Task: estimate the HSE06 result for orthorhombic potassium barium magnesium antimonide (K₃Ba₂MgSb₃) (space group Amm2).
Answer: mean atomic volume 38 Å3/atom

Task: estimate the r2SCAN+rVV10 result for hexagonal zinc telluride (ZnTe) (space group P6₄22).
Answer: bulk modulus B0 57 GPa
Measurements on ZnTe (F-43m) find a bulk modulus of 50.9 GPa.

Task: estimate the r2SCAN+rVV10 result for orthorhombic Br₂Cs₂GeI₄ (space group Imm2).
Answer: formation energy -1.0 eV atom⁻¹

Task: estimate the r2SCAN+U result for Cs7Fe2F11 (space group Cmmm).
Answer: magnetization M 0.0 μB per atom

Task: estimate the DD-r2SCANH with spin-orbit coupling result for rhombohedral lanthanum copper telluride (LaCu₃Te₃) (space group R3̄).
Answer: DD-r²SCANH direct–fundamental gap difference Eg,dir − Eg 0.51 eV

Q: What does r2SCAN+rVV10 give for KVO3 (space group P21)?
A: The density ρ is 2.97 g cm⁻³, the E_hull (compound itself excluded from the hull) is 36 meV/atom and the atomisation energy per atom is 5.41 eV atom⁻¹.
In the lab, KVO3 (orthorhombic, Pbcm) shows a density of 2.9 g/cm³ (directly measured).

Q: What does the RPA on formation and cohesion (on PBE's orbitals) give for hexagonal HgO (space group P3121)?
A: The RPA formation energy is -0.40 eV atom⁻¹ and the E_coh (RPA) is 1.79 eV atom⁻¹.
Experiment gives it a formation enthalpy of -21.4 kcal/mol (hexagonal, 298 K). Experiment gives HgO (Pnma) a cohesive energy of 401.32 kJ/mol (enthalpy of atomisation at 298.15 K).

Q: What does r2SCAN+U give for Sr4V3TcO12 (space group Im-3m)?
A: The density ρ is 5.67 g cm⁻³ and the E_hull (compound itself excluded from the hull) is 22 meV/atom.

Task: estimate the r2SCAN+U result for monoclinic CoLi₄O₆Te (space group C2).
Answer: formation energy -1.9 eV atom⁻¹

Task: estimate the r2SCAN+rVV10 result for orthorhombic calcium zirconium fluoride (CaZrF₆) (space group Pmn2₁).
Answer: density ρ 4.35 g cm⁻³ and atomisation energy per atom 5.89 eV atom⁻¹

Q: What does PBE give for hexagonal B₃LuO₆ (space group P6₃)?
A: The density ρ is 5.55 g cm⁻³ and the atomisation energy per atom is 6.63 eV atom⁻¹.

Q: What does PBE give for Sc2Ir5GaB2 (space group P4/mbm)?
A: The formation energy is -0.8 eV atom⁻¹.